PET-OMAD-S (machine-learned potential) run on (111)-oriented L12 HfAl3 surface, 16.4 Å thick film finished: surface formation energy = 1.2 J m-2
PET-OMat-S (machine-learned potential) run on HfTi3Si2Ge2 (Pm) finished: bulk modulus = 136 GPa
DFT (PBEsol) run on (100)-oriented B11 ZrAg surface, 5.2 Å thick film finished: density of states within about 0.2 eV of the Fermi energy = 0.938 states/eV per atom
rev-vdW-DF2 run on Pt2SeSTe2 (P3m1) (remark: doubtful) finished: density of states within about 0.4 eV of the Fermi energy = 0.370 states/eV per atom
SCAN run on Si (Ia-3), Sn substituting for Si, 1 in 32 finished: computed energy separation between the highest filled and lowest empty states = 0.088 eV
WC run on rutile HfO2 (P42/mnm), (001) surface, 9.6 Å film (remark: doubtful: it includes the strain energy of another functional's geometry) finished: surface formation energy = 1.9 J m-2
PBE0@PBE run on (11-20)-oriented YAlO3 surface (R-3c, rhombohedral), 8.0 Å thick film finished: computed Eg^dir = 6.274 eV
DFT (PBE) run on anti-NiAs-type NbN, substitutional Mo impurity at the Nb site, substitution level 1/18 finished: density of states within about 0.4 eV of the Fermi energy = 0.195 states/eV per atom
DFT (PBEsol) run on Fe2CoNiB4 (Pm, monoclinic) finished: formation energy per atom = -0.4 eV per atom
PW91 run on Ga4Te3S, two-dimensional (2D) nanosheet (remark: doubtful) finished: electron affinity (EA) = 4.4 eV
MACE-MPA-0 (machine-learned potential) run on YCd4SbSO3 (P4mm, tetragonal) finished: maximum zone-centre phonon frequency ω_max of the modelled cell = 498.8 cm-1
DFT (PBE) run on NiAl (R-3m) finished: formation energy per atom = -0.4 eV per atom; vs expt.: NiAl (CsCl type, Pm-3m): formation enthalpy = -28.3 kcal/mol (298 K)